DFT results

Calculations on cubic Laves phase CaPt$_2$ with r2SCAN yield a volume of 18.7 Å³ per atom. Calculations on O6 Re1 Sr2 Zr1 (P2$_1$/c, No. 14) with r2SCAN yield a volume of 13.2 Å³ per atom. Calculations on As2 Be1 K2 Rb2 (R$\bar{3}$m, No. 166) with DD-RSH-CAM with spin-orbit coupling yield a calculated excess of the least direct gap over the band gap by DD-RSH-CAM of 0.04 eV. With r2SCAN, we obtain for Dy2 Sb4 Zn1 (P$\bar{4}$m2, No. 115) (remark: 4f moments left out) a magnetic moment of 0.00 μB per atom. Calculations on CoRuF8 (C2/m) with r2SCAN yield a volume of 12.7 Å³ per atom. With r2SCAN+U, we obtain for Fe2CrF7 (C2/m) (remark: the magnetic order is undecided) a largest atomic moment of 3.45 μB, a magnetisation of 0.47 T and a lead of parallel spins over the best other order of -1.2 meV per magnetic atom. With r2SCAN+rVV10, we obtain for TeI2 (C2/m) a calculated band gap of 0.22 eV. With r2SCAN, we obtain for Y3Sn2Si (Cmcm) a density of 5.76 g/cm³, an energy above competing phases of 39 meV/atom, a cohesive energy of 4.76 eV/atom and a states at Fermi level of 0.47 per eV per atom. Calculations on Ba1 O6 Sb1 Ta1 (P$\bar{6}$c2, No. 188) with r2SCAN yield a volume of 15.8 Å³ per atom. Calculations on Hf2 Sn3 Zr3 (P6$_3$/mcm, No. 193) with r2SCAN yield a magnetic moment of 0.00 μB per atom. With HSE06, we obtain for argyrodite-type Na$_6$PS$_5$I a calculated band gap of 3.33 eV. Calculations on As1 Bi1 Sn1 Te1 (R$\bar{3}$m, No. 166) with r2SCAN+rVV10 yield a volume of 28.8 Å³ per atom. With PBE0, we obtain for HfSiO4 (I41/amd) a calculated band gap of 8.01 eV. Experiment gives HfSiO4 (amorphous) a band gap of 6.0 eV. Calculations on Eu1 Si1 Zn1 (P6$_3$/mmc, No. 194) with PBE yield a density of 6.18 g/cm³, an energy above competing phases of -43 meV/atom, a cohesive energy of 3.06 eV/atom and a states at Fermi level of 0.73 per eV per atom. Calculations on Rb2TlInSe4 (I-42m) with r2SCAN+rVV10 yield a volume of 30.2 Å³ per atom. Calculations on F6 Mg1 V2 (P2, No. 3) with PBE yield a calculated band gap of 1.31 eV.